At the GGA-PBEsol level, the Ag_Ge defect in Cu2GeS3 (#44) (1 in 5) shows an electronic DOS in a window of about ±0.4 eV centered on the Fermi energy of 0.326 states/eV per atom.
According to r²SCAN, the I_Te defect (6-fold site) in a sheet of GdTe3 (1 in 24) has an electronic DOS in a window of about ±0.4 eV centered on the Fermi energy of 0.240 states/eV per atom, a net spin magnetic moment per cell of 55.73 Bohr magnetons and a maximum local spin moment of 7.082 Bohr magnetons.